With DFT-r2SCAN, we obtain for ordered W0.5Mo0.5C(103) surface (Pmm2, orthorhombic) a surface formation energy of 3.68 J m-2.

Calculations on the (110) surface of Cs2Na2B10O17 (C2/c) with DFT-r2SCAN yield a surface formation energy of 0.48 J m-2.

With r2SCAN+rVV10, we obtain for Ba2SrSb2(001) surface (P21/c, monoclinic) (remark: perhaps lowered by a distortion) a surface formation energy of 0.52 J m-2.

With r2SCAN+U, we obtain for Ba2NiUO6(111) surface (Fm-3m, cubic) (another cut) (remark: may be polar) a surface formation energy of 1.40 J m-2.

With DFT-r2SCAN, we obtain for the (110) surface of SnP4O12 (Pbcn) (remark: perhaps lowered by a distortion) a surface formation energy of 0.70 J m-2.

Calculations on ordered In0.75Ga0.25As(110) surface (P-43m, cubic) with r2SCAN+rVV10 (remark: perhaps lowered by a distortion) yield a surface formation energy of 0.59 J m-2.

Calculations on the (0001) surface of Li3ScO3 (R-3) with DFT-r2SCAN yield a surface formation energy of 0.66 J m-2.

With DFT-r2SCAN, we obtain for InZr4Te8(0001) surface (R-3m, rhombohedral) a surface formation energy of 0.08 J m-2.

Calculations on CuV2O6(010) surface (P-1, triclinic) with r2SCAN+U yield a surface formation energy of 0.63 J m-2.

With DFT-PBEsol, we obtain for the (010) surface of Nb3Pd (Cmmm) a surface formation energy of 2.37 J m-2.

With DFT-r2SCAN, we obtain for the (001) surface of Y2OS2 (P21/c) a surface formation energy of 0.87 J m-2.

With DFT-r2SCAN, we obtain for ScPdGe(11-21) surface (P-62m, hexagonal) a surface formation energy of 1.38 J m-2.